DFT results

O vacancy with Mg in place of Hf beside it near the interface of monoclinic HfO2(001) on amorphous SiO2, 0.7 Å into the monoclinic HfO2 from interface 1 by DFT (r2SCAN) (remark: one site in one model; not checked against measurements) -> passivation reaction energy (negative if exothermic) exchanging atoms with hcp Mg and hcp Hf (Fermi level at mid-gap of monoclinic HfO2) 1.92 eV